hexagonal ordered Hf0.125Ti0.875S [P-6m2] / PBEsol / E_form -1.6 eV/atom
orthorhombic Mn2CoNi3 [Cmmm] / r2SCAN / magnetic moment 1.8 μ_B/atom
tetragonal Be4MgTe5 [I-4m2], with the lattice vectors of Be4CdTe5 / HSE06 / onset of the high-absorption region (α ≥ 10/μm) 4.197 eV / reflectance at 589 nm 20.58 % / real part of the complex refractive index at 589 nm 2.661 / 589 nm extinction coefficient 0.000 / real part of the complex refractive index at 193 nm 2.157 / 193 nm extinction coefficient 3.104
cubic PdAuSn [F-43m] / SevenNet-0 (machine-learned potential) / elastic stiffness c11 61.71 GPa / elastic stiffness c12 94.33 GPa / elastic stiffness c44 -26.74 GPa
rhombohedral KInBr3 [R3], with the lattice vectors of KInCl3 / r²SCAN0 / theoretical minimum direct energy gap 3.021 eV
HfFe2 [Fd-3m] / r²SCAN+SOC / magnetic moment 1.2 μ_B/atom; vs experiment: saturation moment per atom = 0.973 μB (MgCu2 type)
rhombohedral sulfur [R-3m], at a pressure of 1.5 GPa / r²SCAN+D3(BJ)+SOC / DOS within ~0.2 eV of E_F 0.303 states/eV per atom
cubic germanium tetrafluoride [I-43m] / LDA / median energy of optical excitations 12.59 eV
triclinic Pt3Ni2 [P-1], ferromagnetic / HSE12 / theoretical E_g 0.0 eV
monoclinic ordered BaSi0.25Ge0.75 [Cm] / r²SCAN+D3(BJ)+SOC (remark: doubtful: it includes the strain energy of another functional's geometry) / E_form -0.7 eV/atom
rhombohedral Ag2Cu5 [R-3m] / r²SCAN+D4 / DOS within ~0.2 eV of E_F 0.274 states/eV per atom / E − E(I4/mmm) 47.78 meV/atom
monoclinic Co2PdNi2 [C2/m] / optPBE-vdW / magnetic moment 1.0 μ_B/atom
tetragonal Sc3Zn4 [I4/mmm] / MS-PBEl / DOS within ~0.2 eV of E_F 0.798 states/eV per atom
monoclinic Cd5Sn2S7 [C2/m], at a pressure of 2 GPa / PBEsol / volume 20 Å3/atom
AgMnSe2 [R3m] / r²SCAN+SOC / magnetic moment 1.0 μ_B/atom
ZrCo6Ge4Si2 [P-6m2] / r2SCAN / theoretical E_g 0.0 eV
rhombohedral GaInO3 [R3m] / HSE06@PBE / theoretical minimum direct energy gap 2.154 eV; vs experiment: GaInO3 (β-Ga2O3 type, C2/m): band gap = 3.3 eV (approximate)
tetragonal WCr2PtC [P4/mmm], biaxial ε_∥ = +1%, (001) plane / PBEsol+SOC / magnetic moment 0.0 μ_B/atom
PtPd2NiGe4 [Pm] / PET-OMat-S (machine-learned potential) / arithmetic mean of the Voigt and Reuss shear moduli 44.27 GPa / isotropic Young's modulus in the Voigt–Reuss–Hill (VRH) scheme 118.8 GPa / Poisson's ratio (Voigt–Reuss–Hill average) 0.342 / aggregate compressional wave velocity V_P 4.329 km s⁻¹ / shear sound speed (polycrystalline) 2.123 km s⁻¹ / Debye temperature (elastic) 281.7 K
monoclinic sodium hydrogen selenide [P21/m] / SevenNet-0+D3(BJ) (machine-learned potential) / K_0 18 GPa
InAl3Se4 [P63mc] / MACE-MPA-0+D3(BJ) (machine-learned potential) (remark: without LO-TO splitting) / top zone-centre optical mode 421 cm⁻¹
Au2CuSn4 [C2/m] / PET-OMAD-S (machine-learned potential) / volume 22 Å3/atom
orthorhombic MnFe3PtNi [Pmm2], at a pressure of 7.5 GPa / HSE12 / DOS within ~0.2 eV of E_F 0.211 states/eV per atom / degree of spin polarisation around E_F -16.29 % / largest on-site spin moment 3.727 Bohr magnetons
tetragonal TaPtNi2 [P4/mmm] / AM05 / DOS within ~0.2 eV of E_F 1.284 states/eV per atom / avg. Fermi velocity v_F 1.881 10⁵ m/s
trigonal NbV2Se4Te2 [P3m1], ferromagnetic / HSE06+D3(BJ) / theoretical E_g 0.0 eV
orthorhombic Mn3Pd2Ni [Imma] / r2SCAN / DOS within ~0.4 eV of E_F 0.373 states/eV per atom / degree of spin polarisation around E_F -24.74 % / largest on-site spin moment 4.141 Bohr magnetons
rhombohedral IrAgNi2Al4 [R-3m] / HISS+SOC / theoretical E_g 0.0 eV
triclinic Cu3As2O8 [P-1] / HSE06 (remark: not the ground state) / distance from As to its farthest first-shell neighbor 1.715 Å
rhombohedral RbCd4P2As [R-3m] / r2SCAN / E_form -0.3 eV/atom
Sr2CaSnO [P4/mmm] / PBEsol / lowest ω_opt(Γ) (< 0 if imaginary) 83.14 cm⁻¹
cubic RbTlCu2H4 [F-43m] / LDA / E_form 0.0 eV/atom
cubic ordered Co2FeSn0.25Si0.75 [Pm-3m] / optB88-vdW+SOC / DOS within ~0.4 eV of E_F 1.137 states/eV per atom / largest on-site spin moment 2.695 Bohr magnetons / max. abs. orbital moment on a single atom 0.082 Bohr magnetons